Task: estimate the RPBE//rev-vdW-DF2 result for the reaction RuCl2(CO)3* → RuCl2(CO)2* + CO* on Ru/Si-terminated CsCl-type RuSi(110) precovered with 16.5 Ru per nm² (0.97 nm² cell) (remark: the surface itself rearranges; the program warned about an electronic state).
Answer: E_a,app (from the gas-phase reactant) -3.35 eV and E_TS(covered) − E_TS(clean), both relative to the gas phase -2.53 eV

Q: What does r2SCAN+rVV10//rev-vdW-DF2 give for the reaction AlH3(N(CH3)3)* → AlH2(N(CH3)3)* + H* on Rh(111) precovered with 1.3 hfac per nm² (1.57 nm² cell, hfac: hexafluoroacetylacetonate) (remark: the same calculation in rev-vdW-DF2 missed its lab check on clean surfaces' barriers; the slab's lower magnetic state isn't used)?
A: The E_a,app (from the gas-phase reactant) is -5.13 eV.

Task: estimate the rev-vdW-DF2 result for the reaction Ir(CH2CHCHCH2)(Cp)* → Ir(Cp)* + CH2CHCHCH2* on Ir(211) precovered with 7.7 NH per nm² (1.82 nm² cell) (remark: this method missed its lab check on clean surfaces' barriers; the barrier may be too high, as the path starts above the reactants' lowest state; any barrier to entering the layer is left out).
Answer: E_a,app (from the gas-phase reactant) -1.65 eV

Task: estimate the RPBE//rev-vdW-DF2 result for the reaction Ni(dmap)2* → Ni(dmap)* + dmap* on Al/Ni-terminated NiAl(110) precovered with 11.0 H per nm² (1.64 nm² cell, dmap: 1-dimethylamino-2-propoxide) (remark: the barrier may be far too high, as the path may not begin at the reactant's lowest pose; the saddle has no imaginary mode on a rigid slab; the surface itself rearranges; a lower path may have been missed; any barrier to entering the layer is left out; DFT didn't follow the whole path).
Answer: E_a,app (from the gas-phase reactant) 0.65 eV